Cu6GaGe [Pmm2] was studied in optB88-vdW (remark: doubtful: it includes the strain energy of another functional's geometry), where its E_mix (ref. Cu3Ge and Cu3Ga, both Pmmn) equals 2.569 meV atom⁻¹.